DFT results

At the transition-state theory on PBEsol level, a single Hf atom adsorbed at an A-type, square-microfaceted step of Pd(111) (remark: the same calculation in r2SCAN+rVV10 missed its lab check on barriers; the adatom is metastable, as it's lower once it enters or rearranges the surface; only a scale, as the barrier is under 3 kT) shows a Γ$_{hop}$ per path on the terrace at 100 °C of 1.4e+11 s⁻¹, a Γ$_{hop}$ per path on the terrace at 250 °C of 3.1e+11 s⁻¹ and a Γ$_{hop}$ per path on the terrace at 400 °C of 4.8e+11 s⁻¹.

According to transition-state theory on r2SCAN+rVV10 with PBEsol's prefactor, a lone Fe adatom on stepped Rh(111) at the B step (triangular microfacet) (remark: this method missed its lab check on barriers; the slab's magnetism may be an artefact) has a Γ$_{hop}$ per path on the terrace at 25 °C of 8.1e+08 s⁻¹, a Γ$_{hop}$ per path on the terrace at 100 °C of 4.2e+09 s⁻¹, a Γ$_{hop}$ per path on the terrace at 250 °C of 2.7e+10 s⁻¹ and a Γ$_{hop}$ per path on the terrace at 400 °C of 7.5e+10 s⁻¹.

According to transition-state theory on PBEsol, a single Rh adatom at a B step (with a triangular microfacet) of Hf(0001) (remark: the same calculation in r2SCAN+rVV10 missed its lab check on barriers) has a Γ$_{hop}$ per path on the terrace at 25 °C of 1e+07 s⁻¹, a Γ$_{hop}$ per path on the terrace at 100 °C of 1.3e+08 s⁻¹, a Γ$_{hop}$ per path on the terrace at 250 °C of 2.3e+09 s⁻¹ and a Γ$_{hop}$ per path on the terrace at 400 °C of 1.1e+10 s⁻¹.

According to transition-state theory on RPBE with r2SCAN+rVV10's prefactor, a single Mn adatom at a B step (with a triangular microfacet) of Re(0001) (remark: the same calculation in r2SCAN+rVV10 missed its lab check on barriers) has a Γ$_{hop}$ per path on the terrace at 25 °C of 5.7e+10 s⁻¹.

At the transition-state theory on PBEsol with r2SCAN+rVV10's prefactor level, a lone Bi adatom on stepped Zn(0001) at the B step (triangular microfacet) (remark: the same calculation in r2SCAN+rVV10 missed its lab check on barriers; the adatom is metastable, as it's lower once it enters or rearranges the surface; only a scale, as the barrier is under 3 kT) shows a Γ$_{hop}$ per path on the terrace at 25 °C of 1.7e+11 s⁻¹, a Γ$_{hop}$ per path on the terrace at 100 °C of 2.6e+11 s⁻¹, a Γ$_{hop}$ per path on the terrace at 250 °C of 4.1e+11 s⁻¹ and a Γ$_{hop}$ per path on the terrace at 400 °C of 5.2e+11 s⁻¹.

According to transition-state theory on RPBE with PBEsol's prefactor, a single Ag adatom at a close-packed step of V(110) (remark: the same calculation in r2SCAN+rVV10 missed its lab check on barriers) has a Γ$_{hop}$ per path on the terrace at 25 °C of 1.5e+09 s⁻¹, a Γ$_{hop}$ per path on the terrace at 100 °C of 5.9e+09 s⁻¹ and a Γ$_{hop}$ per path on the terrace at 250 °C of 2.7e+10 s⁻¹.

At the transition-state theory on PBEsol with r2SCAN+rVV10's prefactor level, a lone Au adatom on stepped Al(111) at the B step (triangular microfacet) (remark: the same calculation in r2SCAN+rVV10 missed its lab check on barriers; only a scale, as the barrier is under 3 kT) shows a Γ$_{hop}$ per path on the terrace at 25 °C of 9.3e+10 s⁻¹, a Γ$_{hop}$ per path on the terrace at 100 °C of 1.6e+11 s⁻¹, a Γ$_{hop}$ per path on the terrace at 250 °C of 3e+11 s⁻¹ and a Γ$_{hop}$ per path on the terrace at 400 °C of 4.2e+11 s⁻¹.

At the transition-state theory on r2SCAN+rVV10 level, a lone Co adatom on stepped Os(0001) at the B step (triangular microfacet) (remark: this method missed its lab check on barriers) shows a Γ$_{hop}$ per path on the terrace at 25 °C of 2.1e+08 s⁻¹, a Γ$_{hop}$ per path on the terrace at 100 °C of 1.5e+09 s⁻¹, a Γ$_{hop}$ per path on the terrace at 250 °C of 1.3e+10 s⁻¹ and a Γ$_{hop}$ per path on the terrace at 400 °C of 4.4e+10 s⁻¹.

According to transition-state theory on RPBE with PBEsol's prefactor, a lone Sb adatom on stepped Ti(0001) at the B step (triangular microfacet) (remark: the same calculation in r2SCAN+rVV10 missed its lab check on barriers; only a scale, as the barrier is under 3 kT) has a Γ$_{hop}$ per path on the terrace at 25 °C of 2.7e+11 s⁻¹, a Γ$_{hop}$ per path on the terrace at 100 °C of 4e+11 s⁻¹, a Γ$_{hop}$ per path on the terrace at 250 °C of 6.2e+11 s⁻¹ and a Γ$_{hop}$ per path on the terrace at 400 °C of 8e+11 s⁻¹.

According to transition-state theory on r2SCAN+rVV10, a single Zn atom adsorbed at an A-type, square-microfaceted step of Ag(111) (remark: this method missed its lab check on barriers; only a scale, as the barrier is under 3 kT) has a Γ$_{hop}$ per path on the terrace at 25 °C of 1e+11 s⁻¹, a Γ$_{hop}$ per path on the terrace at 100 °C of 1.8e+11 s⁻¹, a Γ$_{hop}$ per path on the terrace at 250 °C of 3.3e+11 s⁻¹ and a Γ$_{hop}$ per path on the terrace at 400 °C of 4.7e+11 s⁻¹.

According to transition-state theory on RPBE with r2SCAN+rVV10's prefactor, a single Sn atom adsorbed at an A-type, square-microfaceted step of Ir(111) (remark: the same calculation in r2SCAN+rVV10 missed its lab check on barriers; only a scale, as the barrier is under 3 kT) has a Γ$_{hop}$ per path on the terrace at 250 °C of 8.7e+10 s⁻¹ and a Γ$_{hop}$ per path on the terrace at 400 °C of 1.6e+11 s⁻¹.

According to transition-state theory on r2SCAN+rVV10 with RPBE's prefactor, a single Hf adatom at a close-packed step of Ni(100) (remark: this method missed its lab check on barriers; the adatom is metastable, as it's lower once it enters or rearranges the surface) has a Γ$_{hop}$ per path on the terrace at 25 °C of 55 s⁻¹, a Γ$_{hop}$ per path on the terrace at 100 °C of 7100 s⁻¹, a Γ$_{hop}$ per path on the terrace at 250 °C of 1.8e+06 s⁻¹ and a Γ$_{hop}$ per path on the terrace at 400 °C of 3.9e+07 s⁻¹.

According to transition-state theory on r2SCAN+rVV10, a single Nb adatom at a close-packed step of W(110) (remark: this method missed its lab check on barriers; the slab's magnetism may be an artefact) has a Γ$_{hop}$ per path on the terrace at 25 °C of 14 s⁻¹, a Γ$_{hop}$ per path on the terrace at 100 °C of 2300 s⁻¹, a Γ$_{hop}$ per path on the terrace at 250 °C of 820000 s⁻¹ and a Γ$_{hop}$ per path on the terrace at 400 °C of 2.1e+07 s⁻¹.

At the transition-state theory on PBEsol level, a single Sn adatom at a B step (with a triangular microfacet) of Ru(0001) (remark: the same calculation in r2SCAN+rVV10 missed its lab check on barriers; only a scale, as the barrier is under 3 kT) shows a Γ$_{hop}$ per path on the terrace at 250 °C of 8.3e+10 s⁻¹ and a Γ$_{hop}$ per path on the terrace at 400 °C of 1.6e+11 s⁻¹.

At the transition-state theory on RPBE with PBEsol's prefactor level, a lone Co adatom on stepped Zr(0001) at the B step (triangular microfacet) (remark: the same calculation in r2SCAN+rVV10 missed its lab check on barriers; the program warned about an electronic state; functionals disagree on its spin; the slab's magnetism may be an artefact) shows a Γ$_{hop}$ per path on the terrace at 25 °C of 8e+07 s⁻¹, a Γ$_{hop}$ per path on the terrace at 100 °C of 7.2e+08 s⁻¹, a Γ$_{hop}$ per path on the terrace at 250 °C of 8.8e+09 s⁻¹ and a Γ$_{hop}$ per path on the terrace at 400 °C of 3.5e+10 s⁻¹.

At the transition-state theory on RPBE with PBEsol's prefactor level, a single Nb adatom at a step running parallel to the close-packed rows of Nb(110) (remark: the same calculation in r2SCAN+rVV10 missed its lab check on barriers; the slab's magnetism may be an artefact) shows a Γ$_{hop}$ per path on the terrace at 25 °C of 1.2e+08 s⁻¹, a Γ$_{hop}$ per path on the terrace at 100 °C of 8.1e+08 s⁻¹, a Γ$_{hop}$ per path on the terrace at 250 °C of 7e+09 s⁻¹ and a Γ$_{hop}$ per path on the terrace at 400 °C of 2.3e+10 s⁻¹.